Calculated properties

compound & symmetry & functional & result \\
\hline
Ta$_{4}$Nb$_{3}$Au & Pmmm & r2SCAN meta-GGA & states at Fermi level with spin-orbit coupling 0.84 per eV per atom \\
Ba$_{2}$Au$_{3}$Zn & Fmmm & r2SCAN meta-GGA & states at Fermi level with spin-orbit coupling 0.62 per eV per atom \\
Sr$_{2}$RhAg$_{3}$Sn$_{4}$ & P$\bar{4}$m2 & r2SCAN meta-GGA & states at Fermi level with spin-orbit coupling 0.48 per eV per atom \\
La2FeIr2 & Immm & r2SCAN meta-GGA & states at Fermi level with spin-orbit coupling 0.65 per eV per atom; cohesive energy with spin-orbit coupling 5.58 eV/atom \\
HfCrAs$_{2}$ & P$\bar{3}$m1 & r2SCAN meta-GGA & states at Fermi level with spin-orbit coupling 0.35 per eV per atom \\
CrFe$_{2}$Pt$_{8}$ & C2/m & r2SCAN meta-GGA & states at Fermi level with spin-orbit coupling 0.71 per eV per atom; cohesive energy with spin-orbit coupling 5.16 eV/atom \\
Hf$_{4}$AuSnN$_{2}$ & P$\bar{6}$m2 & r2SCAN meta-GGA & states at Fermi level with spin-orbit coupling 0.32 per eV per atom \\
CrPd$_{4}$Au$_{3}$ & Pmma & r2SCAN meta-GGA & states at Fermi level with spin-orbit coupling 0.71 per eV per atom \\